Simulation summary

CuSc5S8 (space group F-43m, No. 216) | HSE06 | calculated Eg^dir 2.10 eV | calculated band gap including spin-orbit coupling 2.07 eV
YAu2Si (space group Pnma, No. 62) | r2SCAN | real part of the dielectric function at 633 nm 6.0 | ε2 at 633 nm 21
Ba2Ag2Al3 (space group C2/m) | r2SCAN | spectral width of the hyperbolic regime 0.00 eV | interband ε2 averaged over 800–2500 nm 26
RaPb3O4 (space group P-62c, No. 190) | r2SCAN | conduction-band density-of-states effective mass 0.39 m₀ | conduction band effective density of states Nc at 300 K 6.2e+18 cm^-3 | CB1–CB2 separation 0.39 eV | hole effective mass 1.3 m₀ | hole DOS effective mass 2.1 m₀ | effective density of states for holes at T = 300 K 7.5e+19 cm^-3
TbNi2Ge2 (space group I4/mmm, No. 139) | r2SCAN | ρλ product along the least favorable axis 12.5 ×10⁻¹⁶ Ω m²
Na2PmAcSe4 (space group P2/m) | r2SCAN+rVV10 | 5d-projected electron count per Pm site in the occupied bands 1.8 | 6d-projected electron count per Ac site in the occupied bands 1.9 | 5f-projected electron count per Ac site in the occupied bands 0.5 | occupied Ac 5f band center relative to the valence band maximum -2.02 eV | 4p-projected electron count per Se site in the occupied bands 4.8 | occupied Se 4p band center relative to the valence band maximum -1.29 eV
Mg2CdSeS2 (space group Cmc2_1, No. 36) | r2SCAN with spin–orbit coupling | SO split-off energy 0.20 eV | hole-band spin splitting 1 meV | valence-band spin-splitting coefficient α 0.10 eV Å | spin-orbit-induced spin splitting in the conduction band 0.00 meV
Zr2Mo3Si4 (space group P2_1/c, No. 14) | r2SCAN | formation enthalpy -0.72 eV atom⁻¹
Mg4PdPt2Au (space group R-3m, No. 166) | r2SCAN | ωp 7.23 eV | Fermi velocity vF (rms) 10.1 ×10⁵ m/s | ρ·λ 9.78 ×10⁻¹⁶ Ω m² | min. plasma freq. 7.10 eV | plasma frequency along the direction where it is highest 7.30 eV | ρλ along the most favorable axis 9.61 ×10⁻¹⁶ Ω m²
Ta6WRh (space group I4/mmm, No. 139) | r2SCAN | optical absorption per unit volume of a small spherical particle in water between 400 and 700 nm 12 μm²/μm³ | optical absorption per unit volume of a small spherical particle in water between 700 and 1350 nm 3.7 μm²/μm³
Na2Li2ZnTeO6 (space group C2, No. 5) | r2SCAN | 3d-projected electron count per Zn site in the occupied bands 9.9 | occupied Zn 3d band center relative to the valence band maximum -4.09 eV | 5s-projected electron count per Te site in the occupied bands 0.7 | occupied Te 5s band center relative to the valence band maximum -9.02 eV | 5p-projected electron count per Te site in the occupied bands 1.3 | occupied Te 5p band center relative to the valence band maximum -5.10 eV
CeCoGe (space group P4/nmm, No. 129) | r2SCAN | Ge NQCC (absolute value) 5.46 MHz | Ge NQR frequency ν_NQR (highest line) 0.910 MHz
MnSc3N4 (space group Cmmm) | r2SCAN | DOS at EF 0.082 per eV per atom
P2Se (space group C2/m, No. 12) | r2SCAN+rVV10 shifted to the HSE06 gap | calculated offset of the absorption onset above the band gap 0.90 eV | direct absorption edge (α = 10 μm⁻¹) 2.41 eV | α_direct at λ = 589 nm 1.3 per μm | theoretical maximum power conversion efficiency of a 0.5 μm thick solar cell from direct absorption 19.6 %
Mg2Co3Cu (space group R-3m, No. 166) | r2SCAN | optical absorption per unit volume of a small spherical particle in water between 400 and 700 nm 20 μm²/μm³ | optical absorption per unit volume of a small spherical particle in water between 700 and 1350 nm 4.8 μm²/μm³
CsCeCuS3 (space group Cmcm, No. 63) | r2SCAN+rVV10 shifted to the HSE06 gap | na(589 nm) 3.27 | refractive index n along [010] at λ = 589 nm 2.40 | RI at 589 nm (along c) 3.48
Rb2VTeSe2 (space group C2/m, No. 12) | r2SCAN+rVV10 | 4p-projected electron count per Rb site in the occupied bands 6.0 | occupied Rb 4p band center relative to the valence band maximum -11.15 eV | 3d-projected electron count per V site in the occupied bands 3.8 | occupied V 3d band center relative to the valence band maximum -2.01 eV | 5s-projected electron count per Te site in the occupied bands 1.8 | occupied Te 5s band center relative to the valence band maximum -10.08 eV
HfZrON2 (space group I4mm) | r2SCAN | mh* (ab plane) 0.46 m₀
BaPdAs (space group P-6m2, No. 187) | r2SCAN+rVV10 | average atomic basin volume of barium from Bader analysis 26.5 Å^3 | average atomic basin volume of palladium from Bader analysis 24.2 Å^3 | average atomic basin volume of arsenic from Bader analysis 26.7 Å^3
Li3Ba2HgSb4 (space group P-4m2, No. 115) | r2SCAN+rVV10 | calculated band gap 0.00 eV
Rh3In2Sn2 (space group R-3m, No. 166) | r2SCAN | average atomic basin volume of rhodium from Bader analysis 18.6 Å^3 | average atomic basin volume of indium from Bader analysis 19.2 Å^3 | average atomic basin volume of tin from Bader analysis 17.3 Å^3
ZrGe (space group Fm-3m) | r2SCAN | unscreened intraband plasma energy 2.71 eV | energy of the lowest-lying plasmon 7.27 eV | solar absorptivity of the opaque material 47 % | visible light transmittance of a 10 nm film 25 % | interband ε2 averaged over 800–2500 nm 30
La2Rh3SnGe4 (space group P-4m2, No. 115) | r2SCAN | optical absorption per unit volume of a small spherical particle in water between 400 and 700 nm 17 μm²/μm³ | optical absorption per unit volume of a small spherical particle in water between 700 and 1350 nm 6.6 μm²/μm³
TaFeIrGa (space group F-43m, No. 216) | r2SCAN | bulk modulus B0 225 GPa
Hf3Ni2Pt2As4 (space group Pm, No. 6) | r2SCAN | distance between the nearest nickel and arsenic atoms 2.34 Å | distance between the nearest platinum and arsenic atoms 2.47 Å | distance between the nearest hafnium and arsenic atoms 2.61 Å | distance between the nearest hafnium and nickel atoms 2.74 Å
L21 Fe2VSn | r2SCAN | interband ε2 at 3 eV 15 | interband ε2 at 5 eV 8.7
TiCoRuAl (space group F-43m, No. 216) | r2SCAN shifted to the HSE06 gap | refractive index in the long-wavelength limit 5.68 | high-frequency relative permittivity 32.3 | refractive index at 589 nm 5.24 | direct absorption edge (α = 1 μm⁻¹) 0.82 eV | calculated offset of the absorption onset above the band gap 0.00 eV | direct absorption edge (α = 10 μm⁻¹) 0.89 eV
K2YGaI6 (space group R3, No. 146) | r2SCAN+rVV10 | 5p-projected electron count per I site in the occupied bands 5.4 | occupied I 5p band center relative to the valence band maximum -1.74 eV
MgFeZn (space group Imma, No. 74) | r2SCAN | magnetization M 0.00 μB per atom
Zr6IrAl2 (space group P-62m, No. 189) | r2SCAN | position of the reflectivity dip 520 nm | reflectance R(λ_dip) 51 %
Ti3TaNi2 (space group P4/mmm) | r2SCAN | interband ε2 at 3 eV 18 | interband ε2 at 5 eV 12
rock-salt TaC (space group Fm-3m, No. 225) | r2SCAN | position of the reflectivity dip 400 nm | reflectance R(λ_dip) 27 %